DFT results

We ran r²SCAN on an O atom (bonded to 1 In, 1 Ga and 1 Zn; 1.99 Å from the defect) at interstitial H (charge +1; as a hydroxyl; nearest metals Zn at 2.4 Å, Zn at 2.4 Å, Ga at 2.7 Å, In at 2.9 Å and Zn at 3.4 Å) in InGaZnO4 (amorphous, low density, 4.75 g/cm³) (remark: not checked against measurements; a learned potential made the glass; without the cell's charged background, about 0.2 eV higher per unit of positive charge; with the core hole its sign may differ) and found that its initial-state O 1s core-level shift (CLS) from the mean O binding energy in the defect-free film is 0.23 eV and its O 1s binding energy shift without final-state effects, relative to the same atom in the absence of the defect is 0.23 eV.